Calculated properties

According to HSE06, interstitial zinc (Zn(i)) in tetragonal ZrO2 (remark: further charges may be stable) has a transition level above valence band (+2/0) of 5.00 eV and a transition level below conduction band (+2/0) of 0.72 eV.
According to r²SCAN, a disordered solid solution of CuAl0.107B0.893Se2 (I-42d) has a mean nearest neighbour distances (Al–Se) of 2.35 Å and a mean nearest neighbour distances (B–Se) of 2.10 Å.